First-principles data

dissociative electron attachment to gas-phase TaFCl yielding TaCl⁻ + F; PBE0-D3(BJ)//ωB97X-D3(BJ) (remark: not checked against measurements; includes a large, rough spin-orbit shift; a ground state's spin is unsure); thermochemical reaction threshold ΔE(0 K) 5.49 eV
gas-phase dissociative electron attachment e⁻ + Ru(dmpd)2 → Ru(dmpd)⁻ + dmpd, dmpd: 2,4-dimethylpentadienyl; PBE0-D3(BJ)//ωB97X-D3(BJ) (remark: not checked against measurements); thermochemical reaction threshold ΔE(0 K) 4.02 eV
gas-phase reaction e + SeI → I⁺ + Se + 2e; ωB97M-V//ωB97X-D3(BJ) (remark: not checked against measurements); thermochemical reaction threshold ΔE(0 K) 12.19 eV
the gas-phase dissociative ionization e⁻ + Ge(OH)(hfac) → Ge(OH)⁺ + hfac + 2 e⁻, hfac: hexafluoroacetylacetonato; ωB97M-V//ωB97X-D3(BJ) (remark: not checked against measurements); thermochemical reaction threshold ΔE(0 K) 10.98 eV
gas-phase dissociative electron attachment e⁻ + SnCl3(OSiMe3) → SnCl2(OSiMe3)⁻ + Cl; B2GP-PLYP-D3(BJ)//ωB97X-D3(BJ) (remark: not checked against measurements); thermochemical reaction threshold ΔE(0 K) -0.40 eV
gas-phase dissociative ionization e⁻ + InMe2(O2CH) → InMe2 + O2CH⁺ (rearranged) + 2 e⁻; r2SCAN-D4//ωB97X-D3(BJ) (remark: not checked against measurements); thermochemical reaction threshold ΔE(0 K) 12.17 eV
gas-phase dissociative electron attachment e⁻ + AcOMe → OAc + CH3⁻, parent molecule: methyl acetate; ωB97M-V//ωB97X-D3(BJ) (remark: not checked against measurements); thermochemical reaction threshold ΔE(0 K) 3.72 eV
gas-phase CO⁺ formation via e⁻ + Ru(CO)<sub>2</sub>(NH<sub>3</sub>) → Ru(CO)(NH<sub>3</sub>) + CO⁺ + 2e⁻; PBE0-D3(BJ)//ωB97X-D3(BJ) (remark: not checked against measurements); thermochemical reaction threshold ΔE(0 K) 16.03 eV
gas-phase dissociative ionization e⁻ + InMe(iBu) → InMe + iBu⁺ (rearranged) + 2 e⁻; r2SCAN-D4//ωB97X-D3(BJ) (remark: not checked against measurements); thermochemical reaction threshold ΔE(0 K) 7.39 eV
the gas-phase ion-pair formation e⁻ + Co(NO) → Co⁺ + NO⁻ + e⁻; r2SCAN-D4//ωB97X-D3(BJ) (remark: not checked against measurements; a ground state's spin is unsure; lacks the spin-orbit correction); thermochemical reaction threshold ΔE(0 K) 9.53 eV
gas-phase dissociative ionization e⁻ + GeCl3(OSiMe3) → GeCl2(OSiMe3)⁺ + Cl + 2 e⁻; PBE0-D3(BJ)//ωB97X-D3(BJ) (remark: not checked against measurements); thermochemical reaction threshold ΔE(0 K) 11.59 eV
gas-phase MoCl<sub>5</sub>⁺ production via e⁻ + MoCl<sub>5</sub>(NH<sub>2</sub>) → MoCl<sub>5</sub>⁺ + NH<sub>2</sub> + 2e⁻; PBE0-D3(BJ)//ωB97X-D3(BJ) (remark: not checked against measurements); thermochemical reaction threshold ΔE(0 K) 10.55 eV
gas-phase dissociative electron attachment e⁻ + SiMe2(OSiMe3)2 → (CH3)3SiOSi(CH3)2OSi(CH2)(CH3)2⁻ + H, parent molecule: octamethyltrisiloxane; r2SCAN-D4//ωB97X-D3(BJ) (remark: not checked against measurements); thermochemical reaction threshold ΔE(0 K) 2.90 eV
gas-phase ion-pair formation e⁻ + AlH3(SMe2) → AlH3⁻ + Me2S⁺ + e⁻; CCSD(T)//ωB97X-D3(BJ) (remark: not checked against measurements); thermochemical reaction threshold ΔE(0 K) 9.16 eV
free-electron attachment to vapor-phase YCl<sub>3</sub>(PH<sub>3</sub>) releasing one chlorine atom and leaving YCl<sub>2</sub>(PH<sub>3</sub>)⁻ as a loosely bound adduct of its fragments; PBE0-D3(BJ)//ωB97X-D3(BJ) (remark: not checked against measurements; a ground state's spin is unsure); thermochemical reaction threshold ΔE(0 K) 4.63 eV
the gas-phase dissociative ionization e⁻ + AlCl2(SH) → AlCl(SH) + Cl⁺ + 2 e⁻; B2GP-PLYP-D3(BJ)//ωB97X-D3(BJ) (remark: not checked against measurements); thermochemical reaction threshold ΔE(0 K) 17.79 eV
the gas-phase dissociative electron attachment e⁻ + SnCl(NMe2) → SnCl⁻ + NMe2; B2GP-PLYP-D3(BJ)//ωB97X-D3(BJ) (remark: not checked against measurements); thermochemical reaction threshold ΔE(0 K) 1.57 eV
the gas-phase ion-pair formation e⁻ + AsO(OH) → AsO⁺ + OH⁻ + e⁻; r2SCAN-D4//ωB97X-D3(BJ) (remark: not checked against measurements); thermochemical reaction threshold ΔE(0 K) 10.79 eV
dipolar dissociation (DD) channel e⁻ + Ta(O)H → O⁻ + [TaH]⁺ + e⁻ (gas phase); ωB97M-V//ωB97X-D3(BJ) (remark: not checked against measurements; a ground state's spin is unsure); thermochemical reaction threshold ΔE(0 K) 13.66 eV
process SiH<sub>2</sub>FBr(g) + e⁻ → SiH<sub>2</sub>Br(g) + F⁺(g) + 2e⁻; CCSD(T)//ωB97X-D3(BJ) (remark: not checked against measurements); thermochemical reaction threshold ΔE(0 K) 23.87 eV
the gas-phase dissociative electron attachment e⁻ + Mo(Me-amd) → Mo⁻ + Me-amd, Me-amd: N,N'-dimethylacetamidinato; CCSD(T)//ωB97X-D3(BJ) (remark: not checked against measurements); thermochemical reaction threshold ΔE(0 K) 2.05 eV
gas-phase dissociative electron attachment e⁻ + SiPh(OMe)2 → SiPh(OMe) + OCH3⁻; r2SCAN-D4//ωB97X-D3(BJ) (remark: not checked against measurements); thermochemical reaction threshold ΔE(0 K) 1.91 eV
the gas-phase dissociative electron attachment e⁻ + WO2Br2 → WOBr2⁻ + O; CCSD(T)//ωB97X-D3(BJ) (remark: not checked against measurements; some of this molecule's thresholds have a large triples correction); thermochemical reaction threshold ΔE(0 K) 4.97 eV
gas-phase dissociative ionization e⁻ + IrCp(CO)(N2) → IrCp(CO) + N2⁺ + 2 e⁻; ωB97M-V//ωB97X-D3(BJ) (remark: not checked against measurements; a ground state's spin is unsure); thermochemical reaction threshold ΔE(0 K) 17.23 eV